compound, space group, theory, result
cubic Ba3Ru4Ga4, I-43m, DFT-r2SCAN, interband ε2 (0.5 eV) 71; interband ε2 (0.75 eV) 65; interband ε2 (1 eV) 55; interband ε2 (1.25 eV) 36; interband ε2 (1.5 eV) 24; interband ε2 (2 eV) 12
tetragonal Zr2Pd3Zn, P4mm, DFT-r2SCAN, interband ε2 (0.5 eV) 36; interband ε2 (0.75 eV) 15; interband ε2 (1 eV) 21; interband ε2 (1.25 eV) 18; interband ε2 (1.5 eV) 18; interband ε2 (2 eV) 18
tetragonal CaLaSe2, I41/amd, r2SCAN+rVV10, interband ε2 (0.5 eV) 1.4; interband ε2 (0.75 eV) 14; interband ε2 (1 eV) 4.0; interband ε2 (1.25 eV) 1.6; interband ε2 (1.5 eV) 1.1; interband ε2 (2 eV) 2.6
orthorhombic Eu2Ir2GeC, Immm, DFT-r2SCAN, interband ε2 (0.5 eV) 38; interband ε2 (0.75 eV) 36; interband ε2 (1 eV) 25; interband ε2 (1.25 eV) 26; interband ε2 (1.5 eV) 18; interband ε2 (2 eV) 8.6
tetragonal ScTe4, P4/mcc, r2SCAN+rVV10, interband ε2 (3 eV) 12; interband ε2 (5 eV) 4.8
Zr3PdAl3Si2, P-62m, DFT-r2SCAN, interband ε2 (0.5 eV) 45; interband ε2 (0.75 eV) 35; interband ε2 (1 eV) 33; interband ε2 (1.25 eV) 28; interband ε2 (1.5 eV) 23; interband ε2 (2 eV) 24
Ti2Ga, P63/mmc, DFT-r2SCAN, interband ε2 (3 eV) 16; interband ε2 (5 eV) 7.2
tetragonal Sm5Ga3, P4/ncc, DFT-r2SCAN, interband ε2 (3 eV) 9.8; interband ε2 (5 eV) 8.1